Q: What does DFT-r2SCAN give for Cu3LaSi (space group #63)?
A: The average Bader volume per La atom is 21.0 Å^3, the average Bader volume per Cu atom is 15.5 Å^3 and the average Bader volume per Si atom is 18.4 Å^3.

Q: What does r2SCAN+rVV10 give for C28H24N2O4S4 (space group #2)?
A: The average Bader volume per C atom is 9.1 Å^3, the average Bader volume per H atom is 6.9 Å^3, the average Bader volume per O atom is 19.4 Å^3, the average Bader volume per N atom is 11.0 Å^3 and the average Bader volume per S atom is 23.5 Å^3.

Q: What does r2SCAN+rVV10 give for UScK2Te4 (space group #10)?
A: The average Bader volume per K atom is 22.3 Å^3, the average Bader volume per Sc atom is 12.5 Å^3, the average Bader volume per U atom is 24.2 Å^3 and the average Bader volume per Te atom is 48.8 Å^3.

Task: estimate the DFT-r2SCAN result for Rh3Nb2Ta (space group #123).
Answer: average Bader volume per Ta atom 13.6 Å^3, average Bader volume per Nb atom 13.7 Å^3 and average Bader volume per Rh atom 17.6 Å^3

Q: What does r2SCAN+rVV10 give for InSbS3 (space group #12)?
A: The average Bader volume per In atom is 17.1 Å^3, the average Bader volume per Sb atom is 20.7 Å^3 and the average Bader volume per S atom is 28.0 Å^3.

Q: What does DFT-r2SCAN give for Au7Ba2As (space group #115)?
A: The average Bader volume per Ba atom is 26.3 Å^3, the average Bader volume per Au atom is 24.3 Å^3 and the average Bader volume per As atom is 22.4 Å^3.

Q: What does DFT-r2SCAN give for ordered Zr0.5Ti0.5Ga3 (space group #123)?
A: The average Bader volume per Zr atom is 14.8 Å^3, the average Bader volume per Ti atom is 11.3 Å^3 and the average Bader volume per Ga atom is 17.4 Å^3.

Q: What does DFT-r2SCAN give for IrYGe (space group #189)?
A: The average Bader volume per Y atom is 14.1 Å^3, the average Bader volume per Ir atom is 22.6 Å^3 and the average Bader volume per Ge atom is 18.4 Å^3.

Q: What does DFT-r2SCAN give for Fe4NbP2 (space group #136)?
A: The average Bader volume per Nb atom is 13.7 Å^3, the average Bader volume per Fe atom is 10.3 Å^3 and the average Bader volume per P atom is 14.9 Å^3.

Q: What does r2SCAN+rVV10 give for C10H12Br2O2 (space group #2)?
A: The average Bader volume per C atom is 9.1 Å^3, the average Bader volume per H atom is 6.0 Å^3, the average Bader volume per O atom is 13.3 Å^3 and the average Bader volume per Br atom is 37.3 Å^3.

Task: estimate the DFT-r2SCAN result for Cu3SrP2 (space group #12).
Answer: average Bader volume per Sr atom 17.6 Å^3, average Bader volume per Cu atom 12.5 Å^3 and average Bader volume per P atom 20.6 Å^3

Q: What does DFT-r2SCAN give for Sr3Al3Si2 (space group Cmcm)?
A: The average Bader volume per Sr atom is 21.2 Å^3, the average Bader volume per Al atom is 22.7 Å^3 and the average Bader volume per Si atom is 39.0 Å^3.

Task: estimate the r2SCAN+rVV10 result for Ag2BaSiTeS3 (space group #8).
Answer: average Bader volume per Ag atom 22.3 Å^3, average Bader volume per Ba atom 26.8 Å^3, average Bader volume per Si atom 7.4 Å^3, average Bader volume per Te atom 35.8 Å^3 and average Bader volume per S atom 27.9 Å^3

Q: What does DFT-r2SCAN give for ErCr6Ge6 (space group Amm2)?
A: The average Bader volume per Er atom is 15.2 Å^3, the average Bader volume per Cr atom is 12.1 Å^3 and the average Bader volume per Ge atom is 19.3 Å^3.

Q: What does r2SCAN+rVV10 give for Sn2Y4K2S11 (space group #130)?
A: The average Bader volume per K atom is 22.8 Å^3, the average Bader volume per Y atom is 14.3 Å^3, the average Bader volume per Sn atom is 18.7 Å^3 and the average Bader volume per S atom is 33.7 Å^3.

Q: What does r2SCAN+rVV10 give for La4Sb2PS (space group #10)?
A: The average Bader volume per La atom is 23.5 Å^3, the average Bader volume per Sb atom is 42.2 Å^3, the average Bader volume per P atom is 34.0 Å^3 and the average Bader volume per S atom is 31.1 Å^3.